acetic acid adsorbed on bare Si(100), with buckled dimers (p(2×2)), undissociated, 0.85 molecules/nm² by RPBE-D3//r2SCAN+rVV10 (remark: the same calculation in r2SCAN+rVV10 missed its lab check) => adsorbate binding energy E$_{b}$ (more negative = stronger binding) -1.03 eV
H$_{2}$ on free-standing single-layer h-BN, undissociated, 0.74 molecules/nm² by RPBE-D3//r2SCAN+rVV10 (remark: not checked against measurements) => adsorbate binding energy E$_{b}$ (more negative = stronger binding) -0.06 eV
C6H6 adsorbed on Si-terminated TiSi(210) (axes b < c < a) by r2SCAN+rVV10//rev-vdW-DF2 (remark: the same calculation in rev-vdW-DF2 missed its lab check) => adsorption energy ΔE$_{ads}$ (exothermic negative) -0.69 eV, formation energy ΔE$_{f}$ with respect to gaseous CH$_{4}$ and H$_{2}$ 6.58 eV
AsH3 adsorbed on dried amorphous SiO2, with strained, exposed Si and 1.4 free OH per nm², coverage 0.69 per nm², intact by HSE06-D3//r2SCAN+rVV10 (remark: the same calculation in r2SCAN+rVV10 missed its lab check; one small patch, and a learned potential made the glass; the surface is metastable, as it has a lower form) => adsorbate binding energy E$_{b}$ (more negative = stronger binding) -0.50 eV
IrF$_{6}$ on NH/Ir(111) at a precoverage of 3.9 NH/nm², cell cross-section 1.03 nm^2 by RPBE//rev-vdW-DF2 (remark: the same calculation in rev-vdW-DF2 missed its lab check on clean surfaces; the layer has a lower arrangement that the search missed; the search may have missed a lower arrangement of the layer) => adsorption energy ΔE$_{ads}$ (exothermic negative) -1.82 eV, ΔE$_{ads}$ relative to the clean surface (positive = weaker adsorption) -0.61 eV
HMe-amd adsorbed on Rh(111), HMe-amd: N,N'-dimethylacetamidine by optB88-vdW//rev-vdW-DF2 (remark: the same calculation in rev-vdW-DF2 missed its lab check) => adsorption energy ΔE$_{ads}$ (exothermic negative) -2.04 eV, formation energy referenced to gas-phase CH$_{4}$, NH$_{3}$ and H$_{2}$ 2.45 eV
adsorbed Al(CH$_{3}$)$_{3}$ on Cu(111) by r2SCAN+rVV10//rev-vdW-DF2 (remark: the same calculation in rev-vdW-DF2 missed its lab check) => adsorption energy ΔE$_{ads}$ (exothermic negative) -1.11 eV, formation energy E$_{f}$ with respect to solid aluminum and gaseous CH$_{4}$ and H$_{2}$ 1.07 eV
iPrOH adsorbed on bare CoSi2(111), ending in a Si-Co-Si trilayer, coverage 0.91 per nm², intact by rev-vdW-DF2 (remark: not checked against measurements) => adsorbate binding energy E$_{b}$ (more negative = stronger binding) -0.78 eV